First-principles data

DFT (r2SCAN) run on Ca2 F1 Ga3 O12 Si3 [P21/m, monoclinic] finished: volume per atom = 11.3 Å^3/atom
PBEsol, with the gap widened to HSE06's run on O6 Si1 Zn4 [P3, trigonal], carriers: electrons finished: ε_∞ (scissor-corrected to the HSE06 gap) = 3.1, static permittivity ε_s (HSE06-corrected band gap) = 8.5